## Ag7Au8As(111) [I4/mmm, tetragonal], slab: large
the study of adsorption in BEEF-vdW (on RPBE's structures) results
Bayesian error estimate for the COOH adsorption energy (BEEF-vdW): 0.20 eV

## Co4Al3Si [P4/mmm], (110) surface
the study of adsorption in BEEF-vdW (on RPBE's structures) results
Bayesian error estimate for the COOH adsorption energy (BEEF-vdW): 0.21 eV
σ_BEEF-vdW(ΔE_ads(COOH) − ΔE_ads(HCOO)): 0.18 eV
Bayesian error estimate for the HCOO adsorption energy (BEEF-vdW): 0.29 eV

## Co2AlSi2(0001) [P-3m1, trigonal], slab: large
the study of adsorption in BEEF-vdW (on RPBE's structures) results
Bayesian error estimate for the COOH adsorption energy (BEEF-vdW): 0.25 eV
Bayesian error estimate for the HCOO adsorption energy (BEEF-vdW): 0.26 eV
σ_BEEF-vdW(ΔE_ads(COOH) − ΔE_ads(HCOO)): 0.27 eV

## Ag3CdGa2Te6(100) [Pm, monoclinic], slab: large
the study of adsorption in BEEF-vdW (on RPBE's structures) results
Bayesian error estimate for the COOH adsorption energy (BEEF-vdW): 0.23 eV
Bayesian error estimate for the HCOO adsorption energy (BEEF-vdW): 0.27 eV
σ_BEEF-vdW(ΔE_ads(COOH) − ΔE_ads(HCOO)): 0.16 eV